First-principles data

SnGeS4 (P-42c) by MACE-MPA-0 (machine-learned potential) => elastic modulus C44 17.73 GPa, Poisson's ratio (Voigt–Reuss–Hill average) 0.287, vL (polycrystal) 3.369 km s⁻¹, polycrystalline shear wave velocity 1.841 km s⁻¹, θD from the mean sound velocity 204.8 K